When a defect pair of a Sc atom occupying a Zr lattice site and an O monovacancy in baddeleyite (ZrO2) (charge +1, on the O site with 3 Zr at 2.05 to 2.16 Å, atom: Zr with 6 O at 2.03 to 2.16 Å, 2.3 Å from the defect) is calculated with r2SCAN, the ground-state partial charge on zirconium from Bader analysis is 2.62 e and the defect-induced change in the Bader charge on zirconium is -0.04 e.